Q: What does hybrid DFT (HSE06) give for Cd at the Ta position (CdTa) in ferroelectric strontium bismuth tantalum oxide (remark: this charge state isn't settled)?
A: The distance from the Cd atom to its nearest neighbour, O (charge 0) is 2.14 Å, the displacement of the Cd atom from the lattice site (charge 0) is 0.08 Å, the distance from the Cd atom to its nearest neighbour, O (charge -3) is 2.14 Å and the displacement of the Cd atom from the lattice site (charge -3) is 0.15 Å.

Task: estimate the DD-RSH-CAM result for Cd at the Nb position (CdNb) in B-niobia (remark: this charge state isn't settled).
Answer: distance from the Cd atom to its nearest neighbour, O (charge +3) 2.09 Å and displacement of the Cd atom from the lattice site (charge +3) 0.17 Å